Calculations on 10 µm thick 2H-C with a doping concentration of 5×10¹⁵ cm⁻³ with PBE bands corrected to HSE06 with PBE electron-phonon scattering, in energy-diffusion and device equations yield a breakdown voltage of 2400 V.

With r²SCAN with broken-symmetry determinants, we obtain for the NV⁻ center in 3C-SiC with 3% ¹³C and 4.7% ²⁹Si under (+2, +2, +2)% strain a singlet–triplet gap (ES − ET) of 0.19 eV.

Calculations on cubic SrF2 (Fm-3m) with TASK yield a calculated Eg,dir^TASK − Eg,fund^TASK of 0.09 eV.

With DFT (r2SCAN), we obtain for YTiNbO6 (Cm, No. 8) a volume of 12.9 Å³ per atom.